Calculated properties

Task: estimate the r2SCAN meta-GGA result for Pd5ZnIn4 [P4/mmm].
Answer: interband ε2 (0.5 eV) 68, interband ε2 (0.75 eV) 20, interband ε2 (1 eV) 7.3, interband ε2 (1.25 eV) 3.9, interband ε2 (1.5 eV) 2.5 and interband ε2 (2 eV) 4.0

Q: What does r2SCAN meta-GGA give for Y4AsSe3 [Cmmm]?
A: The resistivity times mean free path along worst axis is 19.3 ×10⁻¹⁶ Ω m².

Q: What does r2SCAN meta-GGA give for NiPt6Sb [Fmmm]?
A: The magnetic moment is 0.16 μB per atom.

Task: estimate the r2SCAN + spin-orbit coupling result for Rb2(H3PO4)(SeO4) [Pc].
Answer: valence spin splitting 0.00 meV and conduction spin splitting 0.00 meV

Q: What does r2SCAN meta-GGA give for BaYMg2 [P4/mmm]?
A: The absorption of a small sphere in water (400 to 700 nm) is 25 μm²/μm³ and the absorption of a small sphere in water (700 to 1350 nm) is 8.3 μm²/μm³.

Task: estimate the r2SCAN meta-GGA result for Sc6Ga2CO [Fm-3m].
Answer: interband ε2 (0.5 eV) 0.11, interband ε2 (0.75 eV) 0.60, interband ε2 (1 eV) 4.4, interband ε2 (1.25 eV) 17, interband ε2 (1.5 eV) 21 and interband ε2 (2 eV) 24

Task: estimate the r2SCAN+rVV10 shifted to the HSE06 gap result for CeHg3Se2F6 [C2/m].
Answer: refractive index at 589 nm (along c) 2.17, refractive index at 589 nm (perpendicular to the bc plane) 2.41 and refractive index at 589 nm (along b) 2.48

Task: estimate the r2SCAN meta-GGA result for La5RhAg2 [Pnma].
Answer: states at the Fermi level 1.06 per eV per atom

Task: estimate the r2SCAN meta-GGA result for La2AgAl7 [P-4m2].
Answer: field gradient Vzz (La) 3.85 ×10²¹ V/m², field gradient's asymmetry (La) 0.65, quadrupole coupling size (La) 19.2 MHz, highest NQR line (La) 3.93 MHz, field gradient Vzz (Ag) -5.24 ×10²¹ V/m² and field gradient's asymmetry (Ag) 0.00

Q: What does r2SCAN meta-GGA give for CuSc2SeS3 [R-3m]?
A: The electrons per atom (filled shells, Cu 3d) is 9.6, the band centre from the Fermi level (filled shells, Cu 3d) is -1.77 eV, the electrons per atom (filled shells, Sc 3d) is 1.6, the electrons per atom (filled shells, Se 4p) is 4.7, the band centre from the Fermi level (filled shells, Se 4p) is -2.08 eV and the electrons per atom (filled shells, S 3p) is 4.8.

Task: estimate the r2SCAN meta-GGA result for Bi5In2O12 [C2/m] (remark: metallic, and in good metals electrons carry most of the heat).
Answer: bulk over shear modulus 3.27, longitudinal sound speed 4.25 km/s, transverse sound speed 1.98 km/s, mean sound speed 2.23 km/s, Debye temperature 273 K and minimum lattice thermal conductivity 0.77 W/(m K)

Q: What does r2SCAN meta-GGA give for CePt2Al2 [P4/nmm]?
A: The resistivity times mean free path along worst axis is 34.9 ×10⁻¹⁶ Ω m².